Calculated properties

| crystal | case | functional | remark | result |
|---|---|---|---|---|
| gaseous CoCp(CO)(thf) | name: carbonyl(cyclopentadienyl)(tetrahydrofuran)cobalt | PBE0-D3(BJ)//ωB97X-D3(BJ) | not checked against measurements; a ground state's spin is unsure | vertical ionization energy 6.35 eV; adiabatic ionization energy 5.86 eV; adiabatic electron affinity (the anion is in loosely held pieces) 0.72 eV |
| gaseous SeH(NEt2) | name: (diethylamido)hydridoselenium | ωB97M-V//ωB97X-D3(BJ) | not checked against measurements | vertical ionization energy 8.77 eV; adiabatic electron affinity (the anion is in loosely held pieces) 0.53 eV; anion vertical detachment energy (the anion is in loosely held pieces) 2.50 eV |
| gaseous Ni(CO)2(NCMe) | name: (acetonitrile)dicarbonylnickel | ωB97M-V//ωB97X-D3(BJ) | not checked against measurements; unsure, as CCSD(T) disagrees; the double hybrid and the other functionals disagree | vertical ionization energy 7.92 eV; adiabatic ionization energy (the cation is rearranged) 6.23 eV |
| gaseous SbCl3(SMe2) | name: trichloro(dimethyl sulfide)antimony | B2GP-PLYP-D3(BJ)//ωB97X-D3(BJ) | not checked against measurements | vertical ionization energy 8.94 eV; adiabatic ionization energy (the cation is in loosely held pieces) 8.34 eV; vertical electron affinity 0.20 eV; adiabatic electron affinity 1.65 eV; anion vertical detachment energy 3.35 eV |
| gaseous Se(NEt2)(OH) | name: (diethylamido)(hydroxo)selenium | ωB97M-V//ωB97X-D3(BJ) | not checked against measurements | vertical ionization energy 8.47 eV; adiabatic electron affinity 0.24 eV; anion vertical detachment energy 2.07 eV |
| gaseous Y(NH2)(NEtMe)2 | name: amidobis(ethylmethylamido)yttrium | B2GP-PLYP-D3(BJ)//ωB97X-D3(BJ) | not checked against measurements | vertical ionization energy 7.38 eV; adiabatic ionization energy (the cation is rearranged) 6.73 eV; adiabatic electron affinity 0.33 eV; anion vertical detachment energy 0.61 eV |
| gaseous Sn(OEt)4 | name: tetraethoxotin | ωB97M-V//ωB97X-D3(BJ) | not checked against measurements | vertical ionization energy 9.81 eV; adiabatic ionization energy (the cation is rearranged) 8.35 eV; adiabatic electron affinity 1.14 eV; anion vertical detachment energy 2.71 eV |
| gaseous RhCp(NCMe) | name: (acetonitrile)(cyclopentadienyl)rhodium | ωB97M-V//ωB97X-D3(BJ) | not checked against measurements | vertical ionization energy 7.53 eV; adiabatic ionization energy (the cation is rearranged) 5.89 eV; vertical electron affinity 0.72 eV; anion vertical detachment energy 1.45 eV |
| gaseous Sc(SMe)3 | name: tris(methanethiolato)scandium | CCSD(T)//ωB97X-D3(BJ) | not checked against measurements | vertical ionization energy 8.93 eV; adiabatic ionization energy (the cation is rearranged) 8.18 eV; vertical electron affinity 0.75 eV; adiabatic electron affinity 1.06 eV; anion vertical detachment energy 1.24 eV |
| gaseous PH2(hmds) | name: (bis(trimethylsilyl)amino)phosphine | B2GP-PLYP-D3(BJ)//ωB97X-D3(BJ) | not checked against measurements | vertical ionization energy 8.84 eV; adiabatic ionization energy 7.43 eV |
| gaseous WCl5(NiPr2) | name: pentachloro(diisopropylamido)tungsten | ωB97M-V//ωB97X-D3(BJ) | not checked against measurements | vertical ionization energy 9.43 eV |
| gaseous NbF5(NHMe2) | name: (dimethylamine)pentafluoroniobium | ωB97M-V//ωB97X-D3(BJ) | not checked against measurements | vertical ionization energy 11.61 eV; adiabatic ionization energy (the cation is in loosely held pieces) 9.11 eV; vertical electron affinity 0.63 eV; adiabatic electron affinity 1.44 eV; anion vertical detachment energy 2.10 eV |
| gaseous MoO2(OiPr) | name: isopropoxodioxomolybdenum | CCSD(T)//ωB97X-D3(BJ) | not checked against measurements | vertical ionization energy 8.60 eV; adiabatic ionization energy 8.33 eV; vertical electron affinity 1.57 eV; adiabatic electron affinity 1.86 eV; anion vertical detachment energy 1.90 eV |
| gaseous Ni(dmae)2 | name: bis(2-dimethylaminoethoxo)nickel | B2GP-PLYP-D3(BJ)//ωB97X-D3(BJ) | not checked against measurements; spin-contaminated | vertical ionization energy 6.70 eV |
| gaseous MnCp(CO)2(OH2) | name: aquadicarbonyl(cyclopentadienyl)manganese | PBE0-D3(BJ)//ωB97X-D3(BJ) | not checked against measurements | vertical ionization energy 6.68 eV; anion vertical detachment energy (the anion is in loosely held pieces) 2.01 eV |
| gaseous Y(NCO)3 | name: tris(isocyanato)yttrium | ωB97M-V//ωB97X-D3(BJ) | not checked against measurements | vertical ionization energy 10.78 eV; adiabatic ionization energy 10.14 eV; vertical electron affinity 1.38 eV; adiabatic electron affinity 1.58 eV; anion vertical detachment energy 1.86 eV |
| gaseous FeI2(CO) | name: carbonyldiiodoiron | r²SCAN-D4//ωB97X-D3(BJ) | not checked against measurements; this method's vertical and adiabatic electronic energies are in an impossible order, so at least one is poor | vertical ionization energy 8.49 eV; adiabatic ionization energy (the cation is rearranged) 8.81 eV |
| gaseous WOCl4(thf) | name: tetrachlorooxo(tetrahydrofuran)tungsten | r²SCAN-D4//ωB97X-D3(BJ) | not checked against measurements | vertical ionization energy 9.67 eV; adiabatic ionization energy 9.31 eV; vertical electron affinity 2.68 eV; adiabatic electron affinity 2.95 eV; anion vertical detachment energy 3.12 eV |
| gaseous Fe(C2Me2)(CO)4 | name: (2-butyne)tetracarbonyliron | PBE0-D3(BJ)//ωB97X-D3(BJ) | not checked against measurements; the double hybrid and the other functionals disagree | vertical ionization energy 7.84 eV; adiabatic ionization energy 6.99 eV; adiabatic electron affinity (the anion is in loosely held pieces) 1.27 eV |
| gaseous CoCp(thf) | name: (cyclopentadienyl)(tetrahydrofuran)cobalt | ωB97M-V//ωB97X-D3(BJ) | not checked against measurements | vertical ionization energy 5.56 eV; adiabatic ionization energy 5.49 eV |
| gaseous Cr(OAc)3 | name: tris(acetato)chromium | ωB97M-V//ωB97X-D3(BJ) | not checked against measurements | vertical ionization energy 9.71 eV; adiabatic ionization energy 8.99 eV; adiabatic electron affinity 1.44 eV; anion vertical detachment energy 3.43 eV |
| gaseous VPhCl3 | name: trichloro(phenyl)vanadium | B2GP-PLYP-D3(BJ)//ωB97X-D3(BJ) | not checked against measurements | vertical ionization energy 7.75 eV; adiabatic ionization energy 7.61 eV; vertical electron affinity 2.77 eV; adiabatic electron affinity 3.23 eV |
| gaseous PMe2(tBu) | name: (tert-butyl)dimethylphosphine | B2GP-PLYP-D3(BJ)//ωB97X-D3(BJ) | - | vertical ionization energy 8.13 eV |
| gaseous Co(CO)2(NO)(SMe2) | name: dicarbonyl(dimethyl sulfide)(nitrosyl)cobalt | PBE0-D3(BJ)//ωB97X-D3(BJ) | not checked against measurements; the double hybrid and the other functionals disagree | vertical ionization energy 7.40 eV |
| gaseous PtCpMe3 | name: (cyclopentadienyl)trimethylplatinum | ωB97M-V//ωB97X-D3(BJ) | not checked against measurements | vertical ionization energy 8.02 eV; adiabatic ionization energy 7.72 eV; adiabatic electron affinity (the anion is rearranged) 0.30 eV; anion vertical detachment energy (the anion is rearranged) 2.92 eV |
| gaseous P(NEt2)2(OH) | name: bis(diethylamino)(hydroxy)phosphine | r²SCAN-D4//ωB97X-D3(BJ) | not checked against measurements | vertical ionization energy 6.95 eV; adiabatic ionization energy 6.69 eV |
| gaseous CrCp(OH) | name: (cyclopentadienyl)(hydroxo)chromium | r²SCAN-D4//ωB97X-D3(BJ) | not checked against measurements | vertical ionization energy 6.65 eV; adiabatic ionization energy 6.23 eV; adiabatic electron affinity 0.66 eV; anion vertical detachment energy 1.20 eV |
| gaseous CrO2(OH)(OiPr) | name: hydroxo(isopropoxo)dioxochromium | ωB97M-V//ωB97X-D3(BJ) | not checked against measurements; the double hybrid and the other functionals disagree | vertical ionization energy 10.69 eV; vertical electron affinity 2.08 eV; adiabatic electron affinity 2.93 eV; anion vertical detachment energy 3.91 eV |
| gaseous WCl5(OSiMe3) | name: pentachloro(trimethylsiloxo)tungsten | r²SCAN-D4//ωB97X-D3(BJ) | not checked against measurements | vertical ionization energy 9.69 eV; vertical electron affinity 3.11 eV; adiabatic electron affinity 3.42 eV; anion vertical detachment energy 3.56 eV |
| gaseous Al(OH)(Me-amd)2 | name: bis(N,N'-dimethylacetamidinato)(hydroxo)aluminium | ωB97M-V//ωB97X-D3(BJ) | not checked against measurements | vertical ionization energy 7.47 eV; adiabatic ionization energy 7.04 eV |
| gaseous WCl5(NMe3) | name: pentachloro(trimethylamine)tungsten | PBE0-D3(BJ)//ωB97X-D3(BJ) | not checked against measurements | vertical ionization energy 8.01 eV; adiabatic ionization energy 7.86 eV; vertical electron affinity 2.84 eV; adiabatic electron affinity 3.12 eV; anion vertical detachment energy 3.31 eV |
| gaseous La(NH2)(OEt)2 | name: amidodiethoxolanthanum | PBE0-D3(BJ)//ωB97X-D3(BJ) | not checked against measurements | vertical ionization energy 8.07 eV; adiabatic ionization energy 7.35 eV; vertical electron affinity 0.35 eV; adiabatic electron affinity 0.44 eV; anion vertical detachment energy 0.56 eV |